Computed values

formula & space group & system & functional & result \\
\hline
technetium(III) iodide & Pmmn & gap: HSE06, wavelength: 589, thickness: 30 & r2SCAN+rVV10 with independent particles and HSE06's gap & α at λ = 589 nm 10.80 per μm; maximum theoretical power conversion efficiency (PCE) of a solar absorber layer 30 nm thick 17.5 %; electronic contribution to the relative permittivity at the independent-particle level 8.17 \\
Ta$_{2}$O$_{3}$Cl$_{3}$ & Pmmm & gap: G0W0, wavelength: 589, thickness: 500 & r2SCAN with independent particles and G0W0's gap & α at λ = 589 nm 0.00 per μm; maximum theoretical power conversion efficiency (PCE) of a solar absorber layer 500 nm thick 3.3 %; electronic contribution to the relative permittivity at the independent-particle level 3.43 \\
VO & P63/mmc & gap: HSE06, wavelength: 589, thickness: 500 & r2SCAN+U with independent particles and HSE06's gap & α at λ = 589 nm 0.00 per μm; maximum theoretical power conversion efficiency (PCE) of a solar absorber layer 500 nm thick 1.3 %; electronic contribution to the relative permittivity at the independent-particle level 5.84; Abbe's number 14.4 \\
2H-copper(I) ferrite & - & gap: HSE06, wavelength: 589, thickness: 30 & r2SCAN+U with independent particles and HSE06's gap & α at λ = 589 nm 7.79 per μm; maximum theoretical power conversion efficiency (PCE) of a solar absorber layer 30 nm thick 11.8 %; electronic contribution to the relative permittivity at the independent-particle level 6.64 \\
Zn$_{9}$Ga$_{4}$Te$_{11}$ & Cm & gap: HSE06, wavelength: 589, thickness: 500 & r2SCAN with independent particles and HSE06's gap & α at λ = 589 nm 4.17 per μm; maximum theoretical power conversion efficiency (PCE) of a solar absorber layer 500 nm thick 17.8 %; electronic contribution to the relative permittivity at the independent-particle level 8.69 \\